Simulation summary

Compound; Symmetry; Theory; Result
YTeSe; #71; r2SCAN+rVV10; "plasma frequency 4.16 eV; rms electron group velocity at E_F 10.4 ×10⁵ m/s; ρ_0 × λ 36.9 ×10⁻¹⁶ Ω m²; minimum unscreened plasma frequency 0.31 eV; highest plasma frequency ω_p in any direction 6.94 eV; resistivity scaling figure of merit ρλ for the best axis 15.4 ×10⁻¹⁶ Ω m²"
HfRhPd2; #123; r²SCAN; incompressibility 209 GPa
ZrTi2Co; Cmcm; r²SCAN; "single-crystal elastic constant C11 166 GPa; single-crystal elastic constant C12 110 GPa; single-crystal elastic constant C13 92.4 GPa; single-crystal elastic constant C22 224 GPa; single-crystal elastic constant C23 79.8 GPa; single-crystal elastic constant C33 186 GPa"
2H-BaMnO3; P63/mmc; r²SCAN; site-averaged Mn spin moment (incl. induced contributions) 2.82 μ_B